First-principles data

r2SCAN meta-GGA predicts that MgZr2In (I4/mmm) has a mean Bader basin volume (Mg) of 6.8 Å³, a mean Bader basin volume (Zr) of 23.2 Å³ and a mean Bader basin volume (In) of 33.0 Å³.